First-principles data

[binary-encounter-Bethe (BEB) theory on Hartree-Fock orbitals with an ωB97M-V threshold] gaseous Ir(acac), name: (acetylacetonato)iridium (remark: not checked against measurements; Hartree-Fock's electronic state may differ from DFT's): total electron-impact ionization cross section at 50 eV = 20.1 Å², total electron-impact ionization cross section at 70 eV = 21.3 Å², total electron-impact ionization cross section at 100 eV = 21.0 Å², total electron-impact ionization cross section at 200 eV = 17.0 Å², total electron-impact ionization cross section at 500 eV = 10.2 Å², total electron-impact ionization cross section at 1000 eV = 6.22 Å²
[binary-encounter-Bethe (BEB) theory on Hartree-Fock orbitals with an ωB97M-V threshold] gaseous Mo(PMe3), name: (trimethylphosphine)molybdenum (remark: not checked against measurements; Hartree-Fock's electronic state may differ from DFT's; a ground state's spin is unsure): total electron-impact ionization cross section at 50 eV = 18.6 Å², total electron-impact ionization cross section at 70 eV = 18.9 Å², total electron-impact ionization cross section at 100 eV = 17.9 Å², total electron-impact ionization cross section at 200 eV = 13.8 Å², total electron-impact ionization cross section at 500 eV = 7.90 Å², total electron-impact ionization cross section at 1000 eV = 4.74 Å²
[binary-encounter-Bethe (BEB) theory on Hartree-Fock orbitals with an ωB97M-V threshold] gaseous Sb(SiMe3), name: (trimethylsilyl)antimony (remark: not checked against measurements): total electron-impact ionization cross section at 50 eV = 17.4 Å², total electron-impact ionization cross section at 70 eV = 17.5 Å², total electron-impact ionization cross section at 100 eV = 16.3 Å², total electron-impact ionization cross section at 200 eV = 12.2 Å², total electron-impact ionization cross section at 500 eV = 6.82 Å², total electron-impact ionization cross section at 1000 eV = 4.05 Å²
[binary-encounter-Bethe (BEB) theory on Hartree-Fock orbitals with an ωB97M-V threshold] gaseous Si(NEt2)2, name: bis(diethylamido)silicon (remark: not checked against measurements): total electron-impact ionization cross section at 50 eV = 27.2 Å², total electron-impact ionization cross section at 70 eV = 28.8 Å², total electron-impact ionization cross section at 100 eV = 28.0 Å², total electron-impact ionization cross section at 200 eV = 22.1 Å², total electron-impact ionization cross section at 500 eV = 12.9 Å², total electron-impact ionization cross section at 1000 eV = 7.78 Å²